| Compound | Space group | System | Method | Magnetization M [μB/atom] |
|---|---|---|---|---|
| rhombohedral Fe3Zn2Ge | #166 | magnetic ordering: UUD | MS-B86bl | 0.50 |
| orthorhombic Ni3Co5 | #65 | +1.5% [100] uniaxial strain | DFT-r2SCAN | 1.40 |
| tetragonal InCo2MnN | #123 | - | vdW-DF2 | 0.68 |
| manganese aluminum boride MAB phase | - | +2.4% biaxial (100) strain at constant perpendicular cell length | DFT (LDA) | 0.20 |